Simulation summary

bare W(110), reaction Mo(C6H6)2 → Mo(C6H6)* + C6H6* at a full inhibitor layer of butanethiol (bound by BuSH → C4H9S* + ½ H2; 6.1 per nm²), less one molecule per cell,, 1.48 nm² cell, gas at 10 Pa by transition-state theory on optB88-vdW//r²SCAN+rVV10 (remark: not checked against measurements; from a constrained structure, not a true saddle; the inhibitors move aside, over an unknown barrier; the reference layer relaxed to a lower form; the top may be a constrained point on the way into the layer; with estimated vibrations) => log10(k/s⁻¹) from the adsorbed state at 250 °C -43.2
amorphous HfO2 surface with an OH density of 6.7 nm⁻², reaction O-H* + HfCp(OMe)3 → O-Hf(C5H5)(OMe)2* + MeOH (HfCp(OMe)3 = (cyclopentadienyl)trimethoxohafnium) at a full inhibitor layer of (dimethylamino)trimethylsilane (bound by SiMe3(NMe2) + H* → SiC3H9* + C2H7N; 2.5 per nm²), less one molecule per cell,, in-plane cell area 1.19 nm² by r²SCAN+rVV10 (remark: not checked against measurements; one patch of a glass that a learned potential made) => ETS relative to the separated reactants -0.77 eV, energy barrier with respect to the adsorbed state 0.86 eV, inhibitor-induced shift in transition-state energy (inhibited minus uninhibited surface, each at its best site) 1.23 eV, reaction energy to the fully separated products, referenced to the separated reactants -0.26 eV
amorphous SiO2 surface with an OH density of 4.1 nm⁻², reaction [C7H5O2]* + HfCl4 → Cl* + [C7H5O2]HfCl3 at a full inhibitor layer of benzoic acid (bound by PhCOOH + OH* → C7H5O2* + H2O; 3.4 per nm²), 1.45 nm² surface unit cell, gas-phase pressure of 10 Pa by transition-state theory on ωB97M-V//r²SCAN+rVV10 (remark: not checked against measurements; an unconfirmed saddle; one patch of a glass that a learned potential made; the slab has a lower form; with estimated vibrations) => Arrhenius activation energy of the reaction from the adsorbed state at 250 °C 1.36 eV, log10(k/s⁻¹) from the adsorbed state at 250 °C 0.0, log kb (base 10, backward reaction, s⁻¹) at 250 °C 5.8, log10 of the reactive sticking probability at 250 °C -7.1
bare TiN(100), tricarbonyl(trimethylenemethane)ruthenium adsorbed on a full inhibitor layer of acetone (bound by acetone → C3H5O* + ½ H2; 3.4 per nm²), less one molecule per cell,, 1.78 nm² cell, gas at 10 Pa by transition-state theory on rev-vdW-DF2//r²SCAN+rVV10 (remark: not checked against measurements; with estimated vibrations) => log10 of the equilibrium fractional coverage by the intact molecule at 250 °C, ignoring reactions -9.0
clean Cu(111) surface, reaction Ru(EtCp)2 → C14H17Ru* + H* (by C-H scission; Ru(EtCp)2 = bis(ethylcyclopentadienyl)ruthenium) at a full inhibitor layer of isopropanol (bound by iPrOH → C3H7O* + ½ H2; 3.4 per nm²), less one molecule per cell,, in-plane cell area 1.48 nm² by r²SCAN+rVV10 (remark: the inhibitors move aside, over an unknown barrier) => transition-state C–H distance (reacting atoms) 1.67 Å, transition-state H–Cu distance (reacting atoms) 1.64 Å, transition-state C–Cu distance (reacting atoms) 2.00 Å
clean Ru(0001) surface, tetrakis(dimethylamido)hafnium adsorbed on a full inhibitor layer of butyltrihydroxysilane (bound by Si(nBu)(OH)3 → SiC4H11O3* + ½ H2; 5.1 per nm²), less one molecule per cell,, in-plane cell area 1.57 nm² by transition-state theory on optB88-vdW//r²SCAN+rVV10 (remark: not checked against measurements; the reference layer relaxed to a lower form; with estimated vibrations) => log10 of the molecular desorption rate constant in s⁻¹ at 150 °C 10.5, log10 of the molecular desorption rate constant in s⁻¹ at 250 °C 12.1
distorted bare cubic TaN(100) surface, reaction MoO2Cl2 → MoOCl2* + O* at a full inhibitor layer of aniline (bound by aniline → C6H6N* + ½ H2; 3.9 per nm²), 1.54 nm² surface unit cell, gas-phase pressure of 10 Pa by transition-state theory on r²SCAN+rVV10 (remark: not checked against measurements; from a constrained structure, not a true saddle; its electronic state is in doubt; other bonds change too; the ideal slab's distortion is peculiar to this cell; with estimated vibrations) => log kb (base 10, backward reaction, s⁻¹) at 400 °C -5.9, log10 of the reactive sticking probability at 400 °C 0.0
amorphous Si3N4 with 4.3 NH2 and 4.3 NH per nm², carrying the product of N-H* + Ru(dmpd)2 → N-Ru(dmpd)* + Hdmpd, reaction Ru(dmpd)* + H2 → RuH* + Hdmpd, in-plane cell area 1.16 nm² by r²SCAN+rVV10 (remark: not checked against measurements; its edge-sharing tetrahedra may be unusually reactive; one patch of a glass that a learned potential made; the precursor's own reaction is doubtful; the slab has a lower form) => reaction energy from the separated reactants to the adsorbed products 0.24 eV, reaction energy to the fully separated products, referenced to the separated reactants 2.49 eV, product desorption energy 2.25 eV
amorphous Al2O3 surface with an OH density of 7.2 nm⁻², reaction [C2H3O2]* + MoO2(acac)2 → acac* + [C2H3O2]MoO2(acac)* (MoO2(acac)2 = bis(acetylacetonato)dioxomolybdenum) at a full inhibitor layer of acetic acid (bound by AcOH + OH* → C2H3O2* + H2O; 5.4 per nm²), less one molecule per cell,, in-plane cell area 1.11 nm² by HSE06-D3(BJ)//r²SCAN+rVV10 (remark: not checked against measurements; from a constrained structure, not a true saddle; one patch of a glass that a learned potential made; the reference layer relaxed to a lower form; the slab has a lower form) => ETS relative to the separated reactants 1.27 eV, energy barrier with respect to the adsorbed state 2.48 eV